Simulation summary

| formula | space group | system | functional | remark | defect formation energy [eV] |
|---|---|---|---|---|---|
| Cu3Ta | P4/mmm | neutral point defect V_{Cu} (13-fold site), 32-site supercell, μ_Cu at the Cu-rich limit | AM05 | doubtful: it includes the strain energy of another functional's geometry | 1.57 |
| PtHf3Se8 | C2/m | neutral point defect V_{Se} (site 3 of 4), 36-atom supercell, referenced to the pure elements | PBEsol | doubtful: it includes the strain energy of another functional's geometry | 2.78 |
| In4Al2NP5 | Pm | neutral Al-on-P antisite (site 1 of 5), 24-atom cell, from the pure elements | LDA | doubtful: it includes the strain energy of another functional's geometry | 3.16 |
| PdRhTi4 | P4/mmm | neutral point defect Rh_{Ti} (next to 4 Pd, 1 Rh and 9 Ti), 54-atom supercell, referenced to the pure elements | mBEEF | doubtful: it includes the strain energy of another functional's geometry | -0.21 |
| ZnCd3S4 | Amm2 | neutral point defect V_{S} (next to 2 Cd and 2 Zn), 32-atom supercell, referenced to the pure elements | HSE06 | - | 3.24 |
| BaScAuSe3 | P21/m | neutral Au-on-Se antisite (next to 3 Au, 2 Ba and 1 Sc), 24-atom cell, from the pure elements | PET-MAD-S 1.6 (machine-learned potential) | - | 2.11 |
| NiHfY | P4/nmm | neutral point defect Y_{i}, 24-atom supercell, referenced to the pure elements | r²SCAN | - | 2.28 |
| LiNi2P2 | I4/mmm | neutral P vacancy, 25-atom cell, from the pure elements | MACE-MPA-0 (machine-learned potential) | - | 1.99 |
| ScPd5Si | P4/mmm | neutral Sc vacancy, 28-atom cell, from the pure elements | MACE-MPA-0 (machine-learned potential) | - | 4.55 |
| WTa8 | I4/mmm | neutral point defect N_{i}, 27-site supercell, μ_W at the W-rich limit | BLYP | doubtful: it includes the strain energy of another functional's geometry | -1.66 |
| Zn9Cu3Mg | P-1 | neutral point defect V_{Zn} (14-fold site), 26-atom supercell, referenced to the pure elements | r2SCAN+D3(BJ) | - | 0.60 |
| CdHgSeTe | R3m | neutral point defect Te_{Hg}, 28-atom supercell, referenced to the pure elements | PET-OMat-S (machine-learned potential) | - | 1.28 |